Simulation summary

1. Co3Zn22 in C2/m: r²SCAN average Co Bader charge -0.40 e, average Zn Bader charge 0.05 e
2. NaRuO2 in C2/m: r²SCAN Re εr at 633 nm wavelength 3.1, ε2 at 633 nm 0.34